Computed values

InSb-I, ruthenium at an interstitial site (Ruᵢ) by DD-RSH-CAM (remark: an unsure finite-size correction; a lower state may be missing; spin-orbit coupling matters here, and is left out; a less sure level; less sure for a partly filled d or f shell; the guest may have taken a host atom's site; this method missed its lab check) → trap level Et − Ev (0/+) 0.14 eV, trap depth Ec − Et (0/+) 0.29 eV
Nb on W's site in free-standing monolayer WSe2 (2H) under 4% biaxial tension by dielectric-dependent range-separated hybrid r²SCAN (remark: such values missed their lab check) → trap level Et − Ev (-/0) 0.83 eV, trap depth Ec − Et (-/0) 1.13 eV, ε(0/-1) − E_vac -5.02 eV
beta-Ga₂O₃, arsenic-for-oxygen substitution (As_O), at the O site with 3 Ga neighbors (average distance 1.91 Å), spin moment 0 μB in the +1 charge state and 1 μB in the 0 charge state, with the +1 charge state in a metastable structure by HSE (remark: one charge is never the lowest (negative U)) → trap level Et − Ev (0/+) 2.90 eV, trap depth Ec − Et (0/+) 1.31 eV
Pt-site vacancy in a freestanding monolayer of the 1T polytype of PtS₂ by rev-vdW-DF2 (remark: such values missed their lab check) → trap level Et − Ev (-/0) 1.65 eV, trap depth Ec − Et (-/0) 0.11 eV, ε(0/-1) − E_vac -4.91 eV